Computed values

tetragonal HfPd9Zn2 (P4/mmm) by r²SCAN => K0 174 GPa